MnGa4 (Im-3m), (110) surface by r2SCAN -> surface energy 1.3 J m-2
UThSi (P4/nmm), (001) surface plane by r2SCAN -> surface energy 1.0 J m-2
CuBS2 (I-42d), (102) surface by r2SCAN+rVV10 -> surface energy 0.7 J m-2
PbZr2C MAX phase, (0001) surface plane by r2SCAN+rVV10 -> surface energy 1.8 J m-2
Heusler AlZrCu2, (331) surface plane by r2SCAN -> surface energy 1.9 J m-2
Pt2PdBa6Te (C2/m), (001) surface plane by r2SCAN+rVV10 -> surface energy 0.4 J m-2
CuBaLiGe (P21/m), (10-1) surface plane by PBE -> surface energy 0.5 J m-2
PdBa (Pm-3m), (110) surface plane by PBE -> surface energy 0.4 J m-2